DFT results

amorphous 1:4:1 indium-gallium-zinc oxide, O atom (bonded to 2 In and 1 Ga; 2.46 Å from the defect) at interstitial H (charge -1; as H on metal; nearest metals Ga at 1.8 Å, In at 1.9 Å, Ga at 2.2 Å, Ga at 3.2 Å and Ga at 3.3 Å) by HSE06 on r2SCAN geometries (remark: such values missed their lab check; a learned potential made the glass; usually not the lowest form at this charge; includes a lasting rearrangement of the glass) => ¹⁷O quadrupolar coupling constant C_Q 5.93 MHz
In-Ga-O in the amorphous phase (In:Ga at. ratio 1:5), O atom (bonded to 1 In and 2 Ga; 2.80 Å from the defect) at an O vacancy holding one H (charge +1; as H on metal; the missing O was bonded to 1 In and 2 Ga; nearest metals Ga at 1.7 Å, In at 2.2 Å, Ga at 2.8 Å, Ga at 3.0 Å and Ga at 3.3 Å) by LAK on r2SCAN geometries (remark: such values missed their lab check; a learned potential made the glass; includes a lasting rearrangement of the glass) => ¹⁷O quadrupolar coupling constant C_Q 2.41 MHz
amorphous In-Ga-Zn oxide (In:Ga:Zn = 3:2:1), O atom (bonded to 3 In; 2.94 Å from the defect) at interstitial H (charge +1; as a hydroxyl; nearest metals In at 2.4 Å, In at 2.6 Å, Ga at 3.0 Å, In at 3.1 Å and In at 3.3 Å) by r²SCAN (remark: such values missed their lab check; a learned potential made the glass) => ¹⁷O quadrupolar coupling constant C_Q 4.51 MHz, EFG asymmetry parameter η 0.23
amorphous 3:1:1 indium-gallium-zinc oxide, O atom (neighbours Ga at 1.88 Å (which has 4 O), Zn at 2.14 Å (4 O), In at 2.14 Å (5 O), In at 2.18 Å (6 O); 2.6 Å from the defect) at an O vacancy (charge 0; the missing O was bonded to 2 In and 2 Zn; nearest metals Zn at 1.4 Å, Zn at 1.5 Å, In at 2.4 Å, In at 2.6 Å and Zn at 3.6 Å) by HSE06 on r2SCAN geometries (remark: such values missed their lab check; a learned potential made the glass) => ¹⁷O quadrupolar coupling constant C_Q 3.36 MHz, EFG asymmetry parameter η 0.68
amorphous In-Ga oxide (In:Ga = 2:1), O atom (bonded to 2 In and 1 Ga at 1.86 to 2.15 Å), defect-free, quenched sample 5 by LAK on r2SCAN geometries (remark: such values missed their lab check; a learned potential made the glass) => ¹⁷O quadrupolar coupling constant C_Q 5.06 MHz
amorphous In-Zn oxide (In:Zn = 5:1), O atom (bonded to 4 In; 3.25 Å from the defect) at interstitial H (charge +1; as a hydroxyl; nearest metals In at 2.6 Å, In at 2.7 Å, In at 2.8 Å, In at 2.9 Å and In at 3.0 Å) by r²SCAN (remark: such values missed their lab check; a learned potential made the glass) => ¹⁷O quadrupolar coupling constant C_Q -3.18 MHz, EFG asymmetry parameter η 0.83
Ga-Zn-O in the amorphous phase (Ga:Zn at. ratio 5:1), O atom (bonded to 2 Ga and 1 Zn; 3.07 Å from the defect) at interstitial H (charge +1; as a hydroxyl; nearest metals Ga at 2.4 Å, Ga at 2.5 Å, Ga at 2.5 Å, Zn at 3.0 Å and Ga at 3.1 Å) by HSE06 on r2SCAN geometries (remark: such values missed their lab check; a learned potential made the glass) => ¹⁷O quadrupolar coupling constant C_Q 4.97 MHz
amorphous In-Ga-Zn oxide (In:Ga:Zn = 5:1:3), O atom (bonded to 3 In and 1 Zn; 2.47 Å from the defect) at an O vacancy holding one H (charge +1; as H on metal; the missing O was bonded to 3 In and 1 Zn; nearest metals Zn at 1.9 Å, In at 2.1 Å, In at 2.2 Å, In at 2.8 Å and Zn at 3.0 Å) by HSE06 on r2SCAN geometries (remark: such values missed their lab check; a learned potential made the glass) => ¹⁷O quadrupolar coupling constant C_Q 4.48 MHz
In-Ga-O in the amorphous phase (In:Ga at. ratio 3:1), O atom (bonded to 4 In at 2.08 to 2.40 Å), defect-free, melt-quenched sample 7 by r2SCAN with semicore states (remark: such values missed their lab check; a learned potential made the glass) => ¹⁷O quadrupolar coupling constant C_Q 2.49 MHz
amorphous In-Ga oxide (In:Ga = 1:1), O atom (bonded to 4 In; 2.37 Å from the defect) at an O vacancy holding one H (charge +1; as H on metal; the missing O was bonded to 3 In and 1 Ga; nearest metals In at 2.5 Å, In at 2.5 Å, In at 2.7 Å, Ga at 2.7 Å and In at 3.0 Å) by r²SCAN (remark: such values missed their lab check; a learned potential made the glass; includes a lasting rearrangement of the glass) => ¹⁷O quadrupolar coupling constant C_Q -2.47 MHz, EFG asymmetry parameter η 0.41
In-Zn-O in the amorphous phase (In:Zn at. ratio 1:2), O atom (bonded to 1 In and 3 Zn; 3.18 Å from the defect) at an O vacancy (charge +2; the missing O was bonded to 2 In and 1 Zn; nearest metals In at 2.1 Å, Zn at 2.2 Å, In at 2.3 Å, Zn at 2.6 Å and Zn at 3.2 Å) by r²SCAN (remark: such values missed their lab check; a learned potential made the glass) => ¹⁷O quadrupolar coupling constant C_Q 2.19 MHz, EFG asymmetry parameter η 0.30
In-Ga-O in the amorphous phase (In:Ga at. ratio 1:2), O atom (bonded to 2 In and 1 Ga; to 2 In and 2 Ga without the defect; 3.37 Å from the defect) at an O vacancy (charge +2; the missing O was bonded to 3 Ga; nearest metals Ga at 1.9 Å, Ga at 2.1 Å, Ga at 2.4 Å, Ga at 3.1 Å and In at 3.3 Å) by r²SCAN (remark: such values missed their lab check; a learned potential made the glass) => ¹⁷O quadrupolar coupling constant C_Q 4.27 MHz, EFG asymmetry parameter η 0.79
In-Zn-O in the amorphous phase (In:Zn at. ratio 1:3), O atom (neighbours Zn at 1.89 Å (which has 3 O), Zn at 2.07 Å (4 O), In at 2.17 Å (6 O), In at 2.26 Å (5 O); 2.56 Å from the defect) at an O vacancy (charge +2; the missing O was bonded to 1 In and 3 Zn; nearest metals Zn at 2.2 Å, Zn at 2.2 Å, In at 2.6 Å, Zn at 2.6 Å and Zn at 3.5 Å) by r²SCAN (remark: such values missed their lab check; a learned potential made the glass) => ¹⁷O quadrupolar coupling constant C_Q -3.25 MHz, EFG asymmetry parameter η 0.45
amorphous 10:1:1 indium-gallium-zinc oxide, O atom (bonded to 4 In at 2.12 to 2.48 Å), defect-free, melt-quenched sample 6 by LAK on r2SCAN geometries (remark: such values missed their lab check; a learned potential made the glass) => ¹⁷O quadrupolar coupling constant C_Q 2.47 MHz
amorphous Ga-Zn oxide (Ga:Zn = 2:1), O atom (bonded to 2 Ga and 1 Zn at 1.80 to 2.12 Å), defect-free, quenched sample 3 by r2SCAN with semicore states (remark: such values missed their lab check; a learned potential made the glass) => ¹⁷O quadrupolar coupling constant C_Q 3.40 MHz
amorphous Ga-Zn oxide (Ga:Zn = 1:5), O atom (bonded to 1 Ga and 3 Zn; 3.56 Å from the defect) at interstitial H (charge +1; as a hydroxyl; nearest metals Zn at 2.4 Å, Zn at 2.5 Å, Zn at 2.5 Å, Zn at 2.6 Å and Zn at 2.8 Å) by LAK on r2SCAN geometries (remark: such values missed their lab check; a learned potential made the glass; includes a lasting rearrangement of the glass) => ¹⁷O quadrupolar coupling constant C_Q 2.29 MHz